Calculated properties

Compound & Space group & Case & Method & Result \\
\hline
Cs2TeO4 & Pnma, No. 62 & - & r²SCAN+rVV10 & ΔEf -1.58 eV/atom \\
Mo2WTe6 & Cmcm, No. 63 & start: r²SCAN & G₀W₀@r²SCAN & minimum over k of Ec(k) − Ev(k) in r2SCAN-based G0W0 1.26 eV; r2SCAN-based G0W0 direct–fundamental gap difference 0.15 eV \\